Calculated properties

the reaction SiH3N(CH3)2* → SiH2N(CH3)2* + H* on Si-terminated tetragonal WSi2(112) precovered with 14.5 Si per nm², 1.24 nm² cell | harmonic transition-state theory on r2SCAN+rVV10//rev-vdW-DF2 (remark: the same calculation in rev-vdW-DF2 missed its lab check on clean surfaces' barriers; the search may have missed a lower arrangement of the layer; may be too fast, as any rise to the separated fragments isn't counted) | log10 of the forward rate constant in s⁻¹ at 200 °C 4.9 | log10 of the forward rate constant in s⁻¹ at 300 °C 6.3 | log10 of the forward rate constant in s⁻¹ at 400 °C 7.2 | log10 of the reaction probability per incident gas molecule at 300 °C -1.4
reaction Co(acac)2(g) + 5/3 (CH3)2NNH2(g) → Co(s) + 5/3 CH3NCH2(g) + 5/3 HCN(g) + 4 CO(g) + 13/3 CH4(g), acac: acetylacetonate | ωB97M(2) with measured sublimation enthalpies (remark: the same calculation in ωB97M-V missed its lab check) | 298 K reaction enthalpy 2.32 eV
SrF2(111), reaction Sr* + 2 F* + Hdmae(g) → Sr vacancy + SrF(dmae)(g) + HF(g) (dmae = 2-dimethylaminoethoxide) at a top Sr atom (originally bonded to 7 F), 1.29 nm² supercell | ωB97M-V//r2SCAN+rVV10 (remark: r2SCAN+rVV10 missed its lab check on which materials etch) | overall reaction energy per atom removed 7.16 eV
gas-phase reaction Co(Me-amd)2 → CoH(Me-amd) + CH3NC(CH3)NCH2, Me-amd: N,N'-dimethylacetamidinate | transition-state theory on PBE0-D3(BJ)//ωB97M-V with Lindemann falloff (remark: the same calculation in ωB97M-V missed its lab check on main-group rates; the saddle lies below the separated products; a ground state's spin is unsure; a bond opens before this saddle, over an unknown barrier) | common logarithm of an upper bound to k in s⁻¹ at 300 °C, N2 bath gas at 100 Pa -4.4
hexagonal TaSi2 [P6222, #180], freestanding [0001]-oriented nanowire, 0.65 nm in diameter,, wire stoichiometry Ta5Si10, 15 atoms in the 1D unit cell | DFT (r2SCAN) (remark: this method missed its lab check on elements' work functions; partly reconstructed from the ideal cut) | workfunction ϕ 4.47 eV
InGaZnO4 [P2/m], Si on Ga's site next to a vacancy of Ga, with its cations ordered, net spin 1 μB at charge -1 and 0 μB at charge -2, in a metastable form at charge -1 | HISS (remark: one charge is never the lowest (negative U); such values missed their lab check) | emission linewidth at 0 K for electron capture by the -1 charge state 0.51 eV | PL FWHM (0 K, hole capture, initial charge -2) 0.41 eV
amorphous In-Ga oxide (In:Ga = 2:1), O atom (bonded to 3 In and 1 Ga; 2.90 Å from the defect) at an O vacancy holding two H (charge 0; as two H on metals; the missing O was bonded to 1 In and 2 Ga; nearest metals Ga at 2.0 Å, Ga at 2.1 Å, In at 2.4 Å, In at 2.9 Å and Ga at 3.6 Å) | LAK on r2SCAN geometries (remark: such values missed their lab check; a learned potential made the glass; the sign means little, as η is near 1) | ¹⁷O quadrupolar coupling constant C_Q 3.15 MHz
reaction of Rh(CH2CHCH2)(CO)2 with PH3 to form Rh(PH2)(CO)2 and CH3CHCH2 in the gas phase | PBE0-D3(BJ)//ωB97X-D3(BJ) (remark: the same calculation in ωB97M-V missed its lab check on activation energies) | TS enthalpy at 298 K relative to separated reactants (singlet pathway, step 1 of 2) 37.6 kJ/mol
gaseous Mn(OH)(acac)⁻, quintet, anion of: (acetylacetonato)(hydroxo)manganese | ωB97M-V//ωB97X-D3(BJ) (remark: spin-contaminated) | E_elec(S=3) − E_elec(S=2) 0.21 eV
amorphous Ga-Zn oxide (Ga:Zn = 5:1), Ga atom (bonded to 4 O; 2.66 Å from the defect) (the higher in shift of 2 such) at an O vacancy with two H 2.7 and 4.2 Å away (charge +2; as one H on metal and a hydroxyl; the missing O was bonded to 3 Ga; the metals nearest to the vacant site are Ga at 2.0 Å, Ga at 2.1 Å, Ga at 2.4 Å, Ga at 2.8 Å and Ga at 3.4 Å) | DFT (r2SCAN) (remark: not checked against measurements; a learned potential made the glass; without the cell's charged background, about 0.2 eV higher per unit of positive charge; with the core hole its sign may differ) | Ga 1s XPS binding energy shift (initial-state approximation) referenced to the mean of all Ga sites in the defect-free film 0.24 eV | initial-state ΔBE(Ga 1s) vs. the same atom without the defect 0.42 eV
a-InGaZnO (In:Ga:Zn = 4:2:3), O atom (neighbours Zn at 1.95 Å (which has 4 O), Zn at 2.04 Å (4 O), In at 2.13 Å (6 O), In at 2.32 Å (6 O)), pristine structure from quench run 5, 1 eV line broadening, absolute energy scale set by the measured peak of ZnO | r2SCAN with half a core hole (remark: not checked against measurements; a learned potential made the glass) | oxygen K-edge photoabsorption cross section at peak 1 of 3 1.09 Mb | O K-edge XANES peak height (absolute cross section, 2nd of 3 peaks) 1.00 Mb | O K-edge absorption cross section at the 3rd of 3 peaks 0.73 Mb
gaseous CBr, name: bromomethylidyne radical | binary-encounter-Bethe (BEB) theory on G0W0 levels//ωB97X-D3(BJ) (remark: not checked against measurements) | E(σ_max) for electron-impact ionization 66 eV
MgZnO2 (Pmc2₁) with 12.5% In substitution for Mg (2.6×10²¹ cm⁻³), non-SOC calculation, ordered alloy host at its undoped r2SCAN lattice constants, periodic neutral impurity array | DFT (r2SCAN) (remark: not checked against measurements) | free electrons per dopant 1
ordered Hf0.5Zr0.5O2 [Pc, #7], La_{Hf}-F_{O}, polar orthorhombic phase, Hf and Zr in alternate (001) planes, charge -1, spin 1/2, on the O site with 1 Hf and 2 Zr at a mean 2.11 Å, about C1 symmetry, nucleus: Zr with 7 O at 2.07 to 2.21 Å, 3.31 Å from the atom with the most spin | hybrid DFT (HSE06) (remark: hardly checked against measurements for such a metal; much of the isotropic part may be the PAW potential's error; the isotropic part is numerically unsure by about 3 MHz; the orbital term is left out, and may be large; the isotropic part lacks core polarization) | smallest-magnitude principal value of the ⁹¹Zr hyperfine tensor 9.90 MHz | ⁹¹Zr hyperfine interaction tensor eigenvalue of second-largest magnitude 17.7 MHz | ⁹¹Zr principal hyperfine coupling constant of largest magnitude 21.0 MHz
tetragonal Pt2Si [I4/mmm, #139], freestanding [001]-oriented nanowire, 0.77 nm in diameter,, 18-atom Pt12Si6 repeat unit, axial transport at 300 K | RPBE on rescaled r2SCAN geometries (remark: not checked against measurements; run without spin, though it may be magnetic) | ballistic quantum conductance at ΔEF = -0.2 eV 0.240 G₀ | ballistic quantum conductance at ΔEF = -0.1 eV 1.79 G₀ | ballistic quantum conductance at ΔEF = +0.1 eV 2.78 G₀ | ballistic quantum conductance at ΔEF = +0.2 eV 1.66 G₀
β-Si3N4 [P63/m, #176], point defect Pd_{Si}, charge -2, spin 1, about Cs symmetry, nucleus: Si with 4 N at 1.66 to 1.75 Å, 3.19 Å from the atom with the most spin, mean of 2 alike | r2SCAN on HSE06 geometries (remark: the isotropic part lacks core polarization) | ²⁹Si isotropic hyperfine coupling constant 4.60 MHz | ²⁹Si anisotropic hyperfine parameter b (with A∥ = a + 2b) -0.73 MHz
monoclinic HfO2 [P21/c, #14], Si_{Hf}-S_{O}, charge -1, spin 1/2, on the O site with 4 Hf at a mean 2.20 Å, about C1 symmetry, nucleus: O with 3 Hf at 2.04 to 2.18 Å, 4.84 Å from the atom with the most spin | PBEsol on HSE06 geometries (remark: this charge is never the stable one) | Fermi contact hyperfine coupling a_iso of ¹⁷O -9.40 MHz | anisotropic part b of the ¹⁷O hyperfine interaction (A∥ = a_iso + 2b) -2.68 MHz | ¹⁷O quadrupole coupling constant 0.80 MHz | spin-up minus spin-down electron count in the atom's Voronoi cell 0.029 electrons
a bilayer of SnSSe (S-Sn-Se from the bottom) on PtSe2 sliding from AbC AbC to AbC BcA stacking, sites lettered from the bottom, anions in capitals, strained to a common lattice | optB86b-vdW (remark: not checked against measurements) | cell parameter a 3.729 angstrom | shift in the vacuum electrostatic potential step, Δ(V_above − V_below) -44.1 mV | switchable 2D polarisation (half the magnitude of the change in vertical dipole per unit area) 0.195 pC/m
InGaZnO4:Re (R3m, 11.1% substitution on the In site, [Re] = 1.4×10²¹ cm⁻³), periodically doped crystal, Ga and Zn segregated by layer, neutral dopants, cell held at the pristine r2SCAN size and shape, no spin-orbit interaction | TASK on r2SCAN geometries (remark: the same calculation in HSE06 missed its lab check) | Fermi energy EF above the valence-band maximum (VBM) 3.846 eV | optical band gap widening 1.191 eV | electron conductivity effective mass 0.532 m0 | unscreened plasma energy ħω_p 1.88 eV
MgO [Fm-3m], Ga on Mg's site, charge 0, spin 1/2, about Oh symmetry, nucleus: Mg with 6 O at 2.10 to 2.11 Å, 2.99 Å from the atom with the most spin, mean of 12 alike | DD-PBE0 on HSE06 geometries (remark: this charge is never the stable one; the isotropic part lacks core polarization) | isotropic HFCC of magnesium-25 -0.62 MHz | axial component b of the ²⁵Mg hyperfine tensor (A∥ = A_iso + 2b) -0.09 MHz
CO/α-cristobalite SiO2(101) with 4.9 OCH3 nm⁻², coverage 0.61 per nm², reacted: C2H3O (with CH3 from the surface, on O) | RPBE-D3//r2SCAN+rVV10 (remark: not checked against measurements; other products may be lower) | energy change on reactive adsorption of the gas-phase molecule (negative if exothermic) -1.31 eV
orthorhombic TiSi2 [Fddd, #70], point defect Ar_{i}, energetically most favorable site, Ar dislodges Si and takes its place, 5 Ti and 10 Si around Ar, host Si moved off regular sites | DFT (r2SCAN) | Ar vibrational energy ħω (lowest of three modes, frozen host lattice) 21 meV | Ar vibrational energy ħω (middle of three modes, frozen host lattice) 27 meV | energy of the highest of the three local vibrational modes of Ar in a frozen host lattice 28 meV
wurtzite AlN [P63mc, #186], point defect Pd_{Al}, charge 0, spin 3/2, about C3v symmetry, nucleus: N with 3 Al at 1.86 to 1.88 Å and 1 Pd at 2.08 Å, 2.08 Å from the atom with the most spin, mean of 4 alike | hybrid DFT (HSE06) | local p-channel spin population (PAW-sphere projection) 0.211 electrons
HCO adsorbed on Rh(111) precovered with 9.9 F per nm², 1.01 nm² cell | r2SCAN+rVV10//rev-vdW-DF2 (remark: the same calculation in rev-vdW-DF2 missed its lab check on clean surfaces; the slab's lower magnetic state isn't used) | formation energy referenced to gas-phase CH4, H2O and H2 1.53 eV
amorphous La2Si2O7 with one added Ir atom, q = +1, EF = Eg/2 above the VBM, average of the lowest-energy sites of all cells | DD-PBE0 on r2SCAN geometries (remark: not checked against measurements; a learned potential made the glass) | solution energy referenced to the isolated Ir atom -3.68 eV
otherwise H-terminated Si(110), band of the Si-H stretch of SiH2 bonded to Ge and Si (2 modes per cell) at the reacting site after the step Si2H6(g) → Si2H5* + H* (at two bonded surface atoms (bare Si and bare Ge)), 1.3 nm² surface cell | DFT-PBEsol (remark: the product may have lower forms) | intensity-weighted mean harmonic frequency 2105 cm-1
aqueous-phase oxidation of Ga(OH)2(H2O)-PH2 (a model cluster for GaP) with Br2 at the Ga-P bond, stepwise oxidative pathway, 1 M etchant, 3 added explicit waters | ωB97M-V/SMD//B3LYP-D4 (remark: this method missed its lab check; no saddle was found, so a constrained structure stands in for it; includes the metal's uptake of water; the metal may hold too few waters) | electronic energy change from the isolated reactants to transition state 2 (Ga-P bond dissociation) -242.4 kJ/mol
the 180° domain wall on (010) in polar orthorhombic (Pca21) Hf0.857Y0.071Nb0.071O2, with the tetragonal pattern reversed and the polar layers in register, which is locally Pbca, one random arrangement of 168 sites | r2SCAN+rVV10 | lattice parameter a of a single domain 5.241 angstrom | lattice constant b (of a single domain) 5.033 Å | single-domain lattice constant c 5.057 angstrom
amorphous In-Zn oxide (In:Zn = 1:1), O atom (bonded to 3 In and 1 Zn; to 4 In and 1 Zn without the defect; 3.37 Å from the defect) at an O vacancy (charge +2; the missing O was bonded to 3 In and 1 Zn; nearest metals In at 2.0 Å, Zn at 2.2 Å, In at 2.4 Å, In at 2.5 Å and In at 3.5 Å) | DFT (r2SCAN) (remark: such values missed their lab check; a learned potential made the glass) | ¹⁷O quadrupolar coupling constant C_Q -2.41 MHz | η (EFG) 0.74
amorphous GaZnO_x (Ga/Zn = 2/1), O atom (bonded to 2 Ga and 2 Zn; to 3 Ga without the defect; 2.67 Å from the defect) at interstitial H (charge -1; as H on metal; nearest metals Zn at 1.7 Å, Ga at 1.7 Å, Ga at 3.2 Å, Ga at 3.3 Å and Ga at 3.4 Å) | DFT (r2SCAN) (remark: such values missed their lab check; a learned potential made the glass; usually not the lowest form at this charge; includes a lasting rearrangement of the glass) | ¹⁷O quadrupolar coupling constant C_Q 3.96 MHz | η (EFG) 0.30
cubic C [Fd-3m, #227], substitutional vanadium, charge -1, spin 1, about Td symmetry, nucleus: C with 4 C at 1.52 to 1.55 Å, 3.92 Å from the atom with the most spin, mean of 12 alike | r2SCAN on HSE06 geometries | spin-up minus spin-down electron count in the atom's Voronoi cell 0.002 electrons
rutile GeO2 (P42/mnm) with a 6.25% W fraction on the Ge sublattice (2.2×10²¹ cm⁻³), neutral-dopant supercell, cell held at the pristine r2SCAN lattice, point symmetry mmm at the site, spin-orbit coupling omitted | LAK on r2SCAN geometries (remark: not checked against measurements; another form is close in energy, and other methods may prefer it) | energy shift of the top of the valence band on doping, with the cores of the host atoms lined up -0.034 eV | unfolded spectral weight of the valence band maximum 99 % | percentage contribution of tungsten to the valence band maximum (VBM) 0.1 % | spin splitting at the top of the valence band (E_minority − E_majority) 0.017 eV | host-core-aligned shift of the conduction band minimum (CBM) with doping 0.258 eV | retained spectral weight at the conduction band minimum (CBM) 92 %